Simulation summary

1. wurtzite magnesium sulfide: r2SCAN+rVV10 effective mass of electrons 0.27 m_e
2. LaScAl2O6 (lanthanum scandium aluminum oxide) in P4/mmm, 2/2 superlattice: DFT (LDA) effective mass of electrons 0.86 m_e
3. Y2TaNbO8 (yttrium tantalum niobium oxide) in P2/c, 2/2 superlattice: DFT-PBEsol effective mass of electrons 2.13 m_e
4. NaCuClI in P3m1: DFT-PBEsol effective mass of electrons 0.23 m_e
5. MgAl2Se4 in I-4: v2-sregTM effective mass of electrons 0.29 m_e
6. LaBrClI in P-1, 2/2 superlattice: DFT-PBEsol (remark: doubtful) effective mass of electrons 3.55 m_e
7. YBiO3 (yttrium bismuth oxide) in P-3m1, 2/2 superlattice: DFT-r2SCAN effective mass of electrons 0.57 m_e
8. tin disulfide in I-42d: DFT-PBEsol effective mass of electrons 0.29 m_e
9. Rb2TeSeS4 in P1: DFT-HSE06 effective mass of electrons 0.90 m_e
10. M-type lutetium tantalate: DFT-r2SCAN (remark: doubtful) effective mass of electrons 1.59 m_e
11. RbScS2 (rubidium scandium sulfide) in R3m: DFT-PBEsol effective mass of electrons 0.74 m_e
12. Rb2CuAuC4 (rubidium copper gold carbide) in P4/mmm, 1/1 superlattice: DFT-PBEsol effective mass of electrons 0.43 m_e
13. lead(II) oxide in Pmn2_1: TASK (remark: doubtful) effective mass of electrons 0.34 m_e
14. PbHfO3 in Amm2: DFT-PBEsol effective mass of electrons 0.33 m_e
15. Rb2SrCaAs2 (rubidium strontium calcium arsenide) in P-4m2: DFT-r2SCAN effective mass of electrons 0.25 m_e
16. Re2AlGaSi2 (rhenium aluminum gallium silicide) in P4mm, 1/1 superlattice: DFT (LDA) (remark: doubtful: the gap is so narrow that the bands may be inverted) effective mass of electrons 0.51 m_e
17. In2H2SeS in P-1, 2/2 superlattice: r2SCAN+D3(BJ) effective mass of electrons 0.29 m_e
18. SrLaLiSTe2 in Cmcm: DFT-PBEsol effective mass of electrons 0.44 m_e
19. Sc3InSe6 in R3: DFT-PBEsol effective mass of electrons 0.71 m_e
20. Li2TaNbFe2Sn2 in Pmn21, 2 + 2 superlattice: DFT (LDA) (remark: doubtful) effective mass of electrons 0.48 m_e
21. Mg2Zn2Cd2S4TeSe in Cm, 1 + 1 superlattice: DFT-r2SCAN effective mass of electrons 0.19 m_e
22. Ca2CdZnSe2S2 in Pmm2, 1 + 1 superlattice: SOGGA effective mass of electrons 0.22 m_e
23. Lu2TaNbO8 (lutetium tantalum niobium oxide) in P-1, 2/2 superlattice: DFT-HSE06 (remark: doubtful) effective mass of electrons 1.98 m_e
24. CsAg2IBrCl in Amm2, 1/1 superlattice: DFT-PBEsol effective mass of electrons 0.33 m_e